TaWS2Se2 [Cm], ultrathin sheet, 2-layer
functional: r²SCAN+SOC
remark: doubtful
electron work function: 5.88 eV

Co5Pd3 [I4/mmm]
functional: rev-vdW-DF2
remark: doubtful: it includes the strain energy of another functional's geometry
enthalpy of formation: 0.10 eV per atom

Sn2PtSe6 [R-3]
functional: HSE06
effective mass of electrons: 0.76 m₀

monazite-type strontium selenate
functional: r²SCANh
calculated widest band gap in the vicinity of the Fermi level: 5.756 eV
calculated electronic gap between occupied and empty levels: 5.756 eV

YNiZn3 [P21/m], (010) surface, 8.0 Å film
functional: PBEsol+DMFT
calculated band gap: 0.00 eV

Cu3Ga [Pm-3m]
functional: LDA
density of states within about 0.4 eV of the Fermi energy: 0.300 states/eV per atom

cadmium silicon phosphide chalcopyrite(1 1 0), 6.0 Å thin film
functional: HISS+SOC
VBM depth below vacuum: 6.03 eV

barium thiosilicate [Ama2], neutral Ba vacancy defect (11-fold site), supercell of 28 atoms
functional: HSE06
calculated widest band gap in the vicinity of the Fermi level: 2.750 eV
calculated electronic gap between occupied and empty levels: 1.109 eV
net spin magnetisation per cell: 2 μ_B
highest spin moment of any atom: 0.377 μ_B

SbSeO, sheet
functional: HSE06
calculated widest band gap in the vicinity of the Fermi level: 2.106 eV
calculated electronic gap between occupied and empty levels: 2.106 eV

Zn4CdIn3Ga4 [I4mm]
functional: PBEsol
remark: doubtful
ΔE_mix vs. P4/nmm ZnInGa and P4/nmm ZnCdGa: 2.039 meV per atom

ZrRuFeSn(1 1 0) [F-43m], 8.9 Å thin film
functional: MACE-MPA-0 (machine-learned potential)
specific surface energy: 1.56 J m⁻²

HfNbAg [P4/nmm]
functional: HSEsol
density of states within about 0.2 eV of the Fermi energy: 0.634 states/eV per atom

FeRh4Si2(0001) [R-3m], 13.3 Å thin film
functional: SOGGA
density of states within about 0.2 eV of the Fermi energy: 0.675 states/eV per atom
degree of spin polarisation around EF: -32.16 %
highest spin moment of any atom: 3.061 μ_B

MgCdTeS [Cm]
functional: SOGGA
remark: doubtful
direction-averaged hole mass mh (harmonic mean): 0.601 m₀

CsNaTe(1 0 0) [P4/nmm], 7.9 Å thin film
functional: PET-OMat-S (machine-learned potential)
specific surface energy: 0.25 J m⁻²

β-FeB [Pnma], (001) surface, 7.9 Å film
functional: LDA
density of states within about 0.2 eV of the Fermi energy: 0.721 states/eV per atom
degree of spin polarisation around EF: -50.23 %
highest spin moment of any atom: 1.865 μ_B

Fe4Si3Ge5 [C2]
functional: r²SCAN
polycrystalline transverse sound velocity: 3.541 km/s
Debye temperature derived from elastic moduli: 468.4 K

CsLiCu2Br4 [I222]
functional: HISS+SOC
calculated band gap: 4.37 eV

Cs5Br3I2 [C2/m], substitutional S on the I site, sublattice concentration 1/6
functional: PBEsol
net spin magnetisation per cell: 1 μ_B
highest spin moment of any atom: 0.893 μ_B

Cs3RbAg2PAs [Pm]
functional: r²SCAN
enthalpy of formation: -0.45 eV per atom

LaCoAs2 [I4/mmm]
functional: HSE06
remark: doubtful: the run may have ended in a false, metastable or unconverged electronic or spin state
density of states within about 0.4 eV of the Fermi energy: 0.333 states/eV per atom
degree of spin polarisation around EF: -7.70 %
highest spin moment of any atom: 1.835 μ_B

Sc5GeTe4(1 0 0) [I4/m], 9.1 Å thin film
functional: HSE06
electron work function: 3.17 eV

CuPtF6 [R-3]
functional: PBEsol+DMFT
maximum long-time d-shell magnetic moment in the paramagnetic phase: 0.950 μ_B
maximum instantaneous local moment of a d shell: 0.985 μ_B

Mg6Ir2Rh, (0001) film, about 8 Å thick (on the ordered crystal's own axes), with Hg for the outermost Mg
functional: HSE06
electron work function: 4.12 eV

SnBi3AsS7 [Cm]
functional: PET-MAD-S 1.6 (machine-learned potential)
remark: doubtful: the cell and its end members may not have kept one structure
ΔE_mix vs. Cm SnBi4S7 and Cm SnAs4S7: 12.39 meV per atom

AlBrI2 [Cm], neutral I vacancy defect (2-fold site), supercell of 36 atoms
functional: LDA
net spin magnetisation per cell: 1 μ_B
highest spin moment of any atom: 0.262 μ_B

Zr2Pt2GaBi(1 1 0) [I-42d], 11.2 Å thin film
functional: MS0
calculated band gap: 0.00 eV

Ti3SnC [Pm-3m]
functional: LDA
mean atomic volume: 14.4 A^3/atom

LiFeO3 [P1]
functional: HISS
remark: not the ground state
calculated widest band gap in the vicinity of the Fermi level: 2.899 eV
calculated electronic gap between occupied and empty levels: 2.899 eV
highest spin moment of any atom: 2.781 μ_B

Ti3Nb2C2N3(0 0 1) [I4/mmm], 10.8 Å thin film
functional: HSE06
density of states within about 0.2 eV of the Fermi energy: 0.295 states/eV per atom

SrCo2Ga2 [I4/mmm], neutral Co vacancy defect, supercell of 25 atoms
functional: HSE03
density of states within about 0.4 eV of the Fermi energy: 0.417 states/eV per atom

SrCo2Al9 [P6/mmm], substitutional Ni on the Co site, sublattice concentration 1/4
functional: PET-OMat-S (machine-learned potential)
ΔE_sub: 0.05 eV